First-principles data

Within r²SCAN+rVV10, a (061)-oriented surface of orthorhombic YScAl (space group Cmcm, no. 63) is found to have a WF of 3.42 eV.

A (101̄4)-oriented surface of W₆Fe₇ μ phase was studied in DFT (r2SCAN), where its WF equals 4.36 eV.

Within DFT (PBEsol), a (112̄2)-oriented surface of hexagonal Zr₂Ni₃Si (space group P6₃/mmc, no. 194) (spin-restricted) is found to have a WF of 4.13 eV.

The (110) surface of CeIr2 (space group Fd-3m) was studied in DFT (PBEsol), where its WF equals 4.27 eV.